We ran DFT-LDA on a free-standing 2D crystal of W2SnMoS6Se2 (remark: doubtful: it includes the strain energy of another functional's geometry) and found that its energy of mixing from WMoS3Se and WSnS3Se as such sheets is 128.3 meV/atom.